DFT results

Crystal, Symmetry, Functional, Bulk modulus [GPa]
PtZrS₄, P2/c, PET-OMAD-S+D3(BJ) (machine-learned potential), 48
Hg4S3Se, C2/m, SevenNet-l3i5 (machine-learned potential), 65